First-principles data

Task: estimate the PBE result for LuCuNCl (P3m1, no. 156).
Answer: m_e* 0.46 m0